Calculated properties

PtBaSi₃ (space group #107), (100) surface plane, 6.6 Å film by HSE06 hybrid DFT (remark: doubtful: it includes the strain energy of another functional's geometry) => surface energy γ 0.92 J m⁻²
RuPt5 (space group P4/mmm), (110) surface, 7.7 Å film by HSE06 hybrid DFT (remark: doubtful: it includes the strain energy of another functional's geometry) => surface energy γ 2.25 J m⁻²
InCaO₂Cl (space group #12), (100) surface plane, 5.4 Å film by HSE06 hybrid DFT => surface energy γ 0.71 J m⁻²
RuCs₄O₄ (space group #12), (010) surface plane, 6.6 Å film by DFT-LDA (remark: doubtful: it includes the strain energy of another functional's geometry) => surface energy γ 0.47 J m⁻²